formula, space group, theory, remark, result
MgSnSiGeN4, Cm, DFT-LDA, doubtful, directional harmonic mean hole mass ⟨1/m_h*⟩⁻¹ 0.622 m_e
YLaO3, P3m1, DFT (PBE), -, "lowest zone-centre optic mode frequency (negative when imaginary) 112.7 cm⁻¹; average high-frequency dielectric constant 4.607; n_avg (long-wavelength limit, mean over directions) 2.147; Δn (n_e − n_o) -0.049"